Computed values

formula; symmetry; system; method; remark; result
diamond cubic Si; Fd-3m; C on Si's site next to Te on Si's site, charge 0, atom: Te with 3 Si at 2.58 Å and 1 C at 3.06 Å, part of the defect; r2SCAN ΔSCF; "such values missed their lab check, which had only other elements; one k-point can split like atoms by about 0.3 eV"; "core-level Te 3d binding-energy shift (relative to Te on Si's site at charge +2) -1.35 eV; initial-state part of the Te 3d shift (relative to Te on Si's site at charge +2) -1.44 eV; final-state (screening) part of the Te 3d shift (relative to Te on Si's site at charge +2) 0.09 eV"
c-indium sesquioxide; -; Te_O defect, charge +2, atom: Te with 1 O at 1.97 Å and 5 In at 2.60 to 3.33 Å, part of the defect; r2SCAN ΔSCF; such values missed their lab check, which had only other elements; "core-level Te 3d binding-energy shift (relative to Te on O's site at charge 0) 2.35 eV; initial-state part of the Te 3d shift (relative to Te on O's site at charge 0) 2.15 eV; final-state (screening) part of the Te 3d shift (relative to Te on O's site at charge 0) 0.20 eV"